DFT results

Ba2TiSi2O8 in P4bm (-2.25% biaxial strain in the (100) plane, other dimensions held) was studied in LDA (remark: doubtful), where its elastic strain energy equals 10.02 meV/atom. Within r2SCAN, Ge13Si in R3m, No. 160 ((10-10)-plane biaxial strain: -3%) is found to have an elastic strain energy of 23.52 meV/atom and a mean in-plane normal stress in the tension-positive convention of -5.772 GPa. In4Te2SeS in P3m1, No. 156 (+4.5% equibiaxial strain in (0001), other strain components zero) was studied in PBE+D3(BJ), where its elastic strain energy equals 26.94 meV/atom and its mean in-plane normal stress in the tension-positive convention equals 2.792 GPa. HfTi3O8 in Cm (+3.6% biaxial strain in the (001) plane) was studied in PBEsol (remark: doubtful), where its elastic strain energy equals 26.63 meV/atom. Within PBE, ScCu2InO4 in P-3m1, No. 164 ((0001)-plane biaxial strain: -2%) is found to have an elastic strain energy of 7.337 meV/atom and a mean in-plane normal stress in the tension-positive convention of -4.176 GPa. Within rigid-ion Morse (force field), Ge3SiO8 in C2/m, No. 12 (-0.8% [100] uniaxial strain) is found to have an elastic strain energy of 0.634 meV/atom and a uniaxial stress (+ tensile, − compressive) of -2.830 GPa. Within PET-OMat-S+D3(BJ) (machine-learned potential), CdZnP2S6 in C2, No. 5 (+2% equibiaxial strain in (001), other strain components zero) is found to have an elastic strain energy of 6.716 meV/atom and a mean in-plane normal stress in the tension-positive convention of 2.486 GPa. Hf3P2S3 in P-62m (+1% biaxial strain in the (0001) plane, other dimensions held) was studied in PBE (remark: doubtful), where its elastic strain energy equals 3.614 meV/atom. MgZnO2 in P3m1 (+3% biaxial strain in the (0001) plane) was studied in SevenNet-0 (machine-learned potential), where its elastic strain energy equals 12.91 meV/atom and its mean in-plane normal stress in the tension-positive convention equals 5.324 GPa. Within rigid-ion Morse (force field), cubic barium titanate in Pm-3m, No. 221 (+5.4% shear deformation between [110] and [001]) is found to have an elastic strain energy of 15.25 meV/atom and a stress in shear of 7.062 GPa. SiGe in P-3m1, No. 164 ((0001)-plane biaxial strain: +2.4%) was studied in PET-OMat-S (machine-learned potential), where its elastic strain energy equals 13.53 meV/atom and its mean in-plane normal stress in the tension-positive convention equals 3.925 GPa. Within PET-MAD-S 1.6 (machine-learned potential), MoP in P63/mmc (+3% biaxial strain in the (10-10) plane, other dimensions held) is found to have an elastic strain energy of 41.11 meV/atom and a mean in-plane normal stress in the tension-positive convention of 14.51 GPa. Ta3NbO10 in Amm2, No. 38 (+1.6% equibiaxial strain in (001), other strain components zero) was studied in PBEsol, where its elastic strain energy equals 4.739 meV/atom and its mean in-plane normal stress in the tension-positive convention equals 3.052 GPa. Si8C7Ge in Pm, No. 6 (+2.4% [001] uniaxial strain, lateral dimensions fixed) was studied in r2SCAN (remark: doubtful), where its elastic strain energy equals 8.657 meV/atom. NiCu in C2/m, No. 12 (+1.2% [010] uniaxial strain) was studied in EAM (force field), where its elastic strain energy equals 0.957 meV/atom and its uniaxial stress (+ tensile, − compressive) equals 2.164 GPa. BaSrHfTiO6 in F-43m, No. 216 ((001)-plane biaxial strain: -2.4%) was studied in PET-MAD-S 1.6 (machine-learned potential), where its elastic strain energy equals 18.85 meV/atom and its mean in-plane normal stress in the tension-positive convention equals -9.966 GPa.